DFT results

r2SCAN meta-GGA gives KPO₃NH₃ (potassium hydrogen phosphoramidate) (space group P2₁/c, #14) (at T = 300 K) a frequency below which heat is carried in 100 nm grains (50%) of 60 cm-1 and a frequency below which heat is carried in 100 nm grains (90%) of 139 cm-1.